{"compound": "beta-tantalum oxide nitride", "system": "(11-1) face, terminated by O over N, from the bulk band edges", "method": "HSE", "EA [eV]": 4.20}
{"compound": "HfTiP", "space_group": "P-62m", "system": "(11-20) face, terminated by Ti over 2 Hf and, on the other side, terminated by 2 Ti over 3 P", "method": "r²SCAN", "surface energy averaged over both terminations [J/m²]": 2.10, "average of the principal surface stresses (mean of both faces, tension positive) [N/m]": 2.1}
{"compound": "WTe0.733Se1.267", "space_group": "P63/mmc", "system": "random alloy", "method": "HSE", "calculated band gap Eg [eV]": 1.45}
{"compound": "PbSnTe2", "space_group": "R-3m", "system": "(0001) face, terminated by a half layer of Pb over Te, from the bulk band edges", "method": "HSE", "EA [eV]": 3.19}